Calculations on CaReH8 (space group I-4, No. 82) with a learned potential, which relaxed it where DFT didn't yield a volume, as a learned potential alone relaxes it of 10.08 Å³ per atom, a formation energy, as a learned potential alone relaxes it of -0.055 eV per atom and an energy above rivals, as a learned potential alone relaxes it of 151 meV per atom. Calculations on Na2Au3Ge (space group R-3m, No. 166) with a learned potential, which relaxed it where DFT didn't yield a volume, as a learned potential alone relaxes it of 19.06 Å³ per atom, a formation energy, as a learned potential alone relaxes it of -0.216 eV per atom and an energy above rivals, as a learned potential alone relaxes it of 29 meV per atom. With a learned potential, which relaxed it where DFT didn't, we obtain for LaCo2H6 (space group P6/mmm, No. 191) a volume, as a learned potential alone relaxes it of 8.26 Å³ per atom, a formation energy, as a learned potential alone relaxes it of -0.335 eV per atom and an energy above rivals, as a learned potential alone relaxes it of 26 meV per atom. Calculations on ordered Rb0.5Na0.5GaAs (space group P-6m2, No. 187) with the learned potential PET-MAD, at its own relaxed structure and not DFT's yield a volume, as a learned potential alone relaxes it of 24.39 Å³ per atom, a formation energy, as a learned potential alone relaxes it of -0.481 eV per atom and an energy above rivals, as a learned potential alone relaxes it of 32 meV per atom. Calculations on Mg3NiAl3Si2 (space group P-62m, No. 189) with a learned potential, which relaxed it where DFT didn't yield a volume, as a learned potential alone relaxes it of 16.45 Å³ per atom, a formation energy, as a learned potential alone relaxes it of -0.241 eV per atom and an energy above rivals, as a learned potential alone relaxes it of 46 meV per atom. With a learned potential, which relaxed it where DFT didn't, we obtain for In2N (space group P3m1) a volume, as a learned potential alone relaxes it of 19.29 Å³ per atom, a formation energy, as a learned potential alone relaxes it of 0.047 eV per atom and an energy above rivals, as a learned potential alone relaxes it of 71 meV per atom. With the learned potential PET-MAD, at its own relaxed structure and not DFT's, we obtain for KNa2AuTe (space group I4mm, No. 107) a volume, as a learned potential alone relaxes it of 31.08 Å³ per atom, a formation energy, as a learned potential alone relaxes it of -0.713 eV per atom and an energy above rivals, as a learned potential alone relaxes it of 167 meV per atom. Calculations on Y2Ru2Ga (space group P4/mbm) with a learned potential, which relaxed it where DFT didn't yield a volume, as a learned potential alone relaxes it of 19.54 Å³ per atom, a formation energy, as a learned potential alone relaxes it of -0.434 eV per atom and an energy above rivals, as a learned potential alone relaxes it of 58 meV per atom.